formula, symmetry, system, theory, remark, result, experimental value
SnGeSi8C10, Pm, +5.4% shear strain between [001] and [010], PBEsol, -, hole mass (harmonic mean over directions) 0.613 m_e; energy relative to the unstrained cell 13.47 meV/atom; shear stress 7.221 GPa, -
cubic perovskite CaHfO3, -, at 4 GPa, rVV10, -, calculated smallest direct gap 4.029 eV, -
MgZn2O3, P3m1, at 4 GPa, rev-vdW-DF2, -, mean electron mass 0.21 electron masses, -
niobium selenide (NbSe2), -, "atomically thin sheet, -2.4% biaxial strain in its plane", PBE, without LO-TO splitting, top optical phonon 301 cm⁻¹, -
PbTiO2S, P4mm, -, GW (G0W0@PBE), -, calculated smallest direct gap 2.815 eV, -
SnSiO4, Cmmm, +0.5% biaxial strain in the (010) plane, rigid-ion Morse (force field), -, "energy relative to the unstrained cell 1.072 meV/atom; mean in-plane stress, positive in tension 3.366 GPa", -
BaPd2CSe, P4mm, +2% biaxial strain in the (100) plane, PBEsol, -, volume 19.2 Å³ per atom, -
SrAl2ZrO6, P4/mmm, at 9 GPa, PBEsol, -, lattice constant a 3.632 Å; lattice constant c 7.276 Å; density 5.689 g/cm³; mean distance to the nearest neighbour 1.955 Å; shortest distance from Al to its first shell of neighbours 1.805 Å; longest distance from Al to its first shell of neighbours 1.833 Å, -
Ge3Si, P2/m, -, PBE, -, energy of formation 0.03 eV per atom, -
CoNi3Si4, R3, -3% biaxial strain in the (0001) plane, PBE, -, volume 10.9 Å³ per atom, -
Pd4SiGe3, P21/m, -, r2SCAN, -, density of states within about 0.4 eV of the Fermi level 0.267 states/eV per atom, -
indium gallium nitride (InGa3N4), P3m1, -0.8% uniaxial strain along [0001], PBE, -, mean electron mass 0.10 electron masses, -
SiGe, C2/m, +0.75% biaxial strain in the (100) plane, PBE, -, lattice constant a 13.14 Å; lattice constant b 3.999 Å; lattice constant c 11.30 Å; density 3.741 g/cm³; mean distance to the nearest neighbour 2.407 Å; shortest distance from Si to its first shell of neighbours 2.373 Å, -
Ta2Si2CGe3, Cmm2, at 8 GPa, r2SCAN, -, density of states within about 0.4 eV of the Fermi level 0.370 states/eV per atom, -
lead titanium oxide (Pb3TiO5), I4/mcm, -, WC, doubtful: it includes the strain energy of another functional's geometry, energy of formation -1.79 eV per atom, -
1T-HfS2, P-3m1, -1% uniaxial strain along [11-20], GW (G0W0@PBE), -, calculated band gap 1.73 eV, HfS2 (P-3m1): band gap = 1.96 eV (n-type)